First-principles data

| crystal | case | method | remark | result |
|---|---|---|---|---|
| single K atom on suspended single-layer 1T-TiS₂ with one V_S in the top face | - | HSE06+rVV10 on r2SCAN+rVV10 geometries | the same calculation in r2SCAN+rVV10 missed its lab check | E_bind at the most favourable binding site, free-atom reference, positive when bound 3.36 eV; energy at the top of the pass-through barrier, relative to the atom far from the sheet 1.37 eV; ΔE at the most stable site, relative to an adatom on the defect-free sheet -0.19 eV; energy relative to an adatom on the pristine sheet at the transition state for passing through 4.54 eV |
| gas-phase dissociative ionization e⁻ + Al(MeCp) → Al + MeCp⁺ + 2 e⁻ | - | ωB97M-V//ωB97X-D3(BJ) | not checked against measurements; a ground state's spin is unsure | thermochemical threshold Eth(0 K) 12.01 eV |
| CH₃CH₂CH₂(ads) → CH₃CHCH₂(ads) + H(ads) on Al-terminated Al₃Ta(110) | - | r2SCAN+rVV10//rev-vdW-DF2 | not checked against measurements | reaction energy with each species adsorbed separately 0.90 eV |
| otherwise H-covered AlN(0001) | reaction NH2* + H* → NH3(g) (recombinative desorption) at two neighbouring top atoms (Al-NH2 and Al-H), H on three top atoms in four, 1.00 nm² cell | HSE06-D3(BJ)//r2SCAN+rVV10 | its k-points omit Γ, so the gap may be too wide; the surface rearranged as it relaxed | calculated E_gap (thin slab, incl. surface states, before reaction) 5.00 eV; ε_HOMO of the starting slab relative to the vacuum level -8.07 eV; vacuum-aligned lowest empty level of the slab before the surface reaction -3.07 eV; calculated E_LUMO − E_HOMO of the thin slab in the TS configuration (surface states counted) 2.04 eV; calculated thin-slab Eg including surface states after reaction and desorption of any gaseous byproduct 1.78 eV; post-reaction HOMO level of the slab relative to E_vac (any gaseous by-product removed) -5.73 eV |
| AlMe2(OiPr) adsorbed on β-Si3N4(0001) with 6.0 F and 6.0 NH per nm² | coverage 0.67 per nm², intact | ωB97M-V//r2SCAN+rVV10 | not checked against measurements; counts from the monomer, though the vapour can be largely dimers; at best metastable, as a reacted form is lower in r2SCAN+rVV10 | E_ads (negative for stable adsorption) -0.98 eV |
| hydroxylated β-Ga₂O₃(010) slab carrying 5.8 bridging and 5.8 terminal OH groups per square nanometer | band of the bend of OH bonded to two Ga (mixed with the bend of OH bonded to Ga; the 5th highest in wavenumber of 6 such; 5 modes per cell), 1.4 nm² per periodic cell | rev-vdW-DF2 | such values missed their lab check in r2SCAN+rVV10 | intensity-weighted mean harmonic frequency 868 cm^-1 |
| gas-phase dissociative ionization e⁻ + In(allyl)3 → In(allyl)2 + allyl⁺ + 2 e⁻ | - | ωB97M-V//ωB97X-D3(BJ) | not checked against measurements | thermochemical threshold Eth(0 K) 9.93 eV |
| Ru(CH3C(CH2)CHC(CH2)CH2)(EtCp) adsorbed on Ru(10-15) | - | optB88-vdW//rev-vdW-DF2 | the same calculation in rev-vdW-DF2 missed its lab check | formation energy referenced to solid Ru and gas-phase CH₄ and H₂ 9.28 eV |